TiGeSe [P4/nmm, #129] by r²SCAN -> barycentre of the filled part of the Se 4p band referenced to the Fermi energy -4.15 eV
Ca2PdGa6 [C2/m, #12] by r²SCAN -> DOS(EF) 0.32 per eV per atom